{"compound": "Na2NpGeO6", "space_group": "P42/m, no. 84", "method": "r²SCAN+U", "electrons per atom (filled shells, Np 6d)": 1.7, "band centre from the valence band top (filled shells, Np 6d) [eV]": -3.31, "electrons per atom (filled shells, Np 5f)": 3.6, "band centre from the valence band top (filled shells, Np 5f) [eV]": -1.35, "electrons per atom (filled shells, Ge 4s)": 0.6, "band centre from the valence band top (filled shells, Ge 4s) [eV]": -6.51}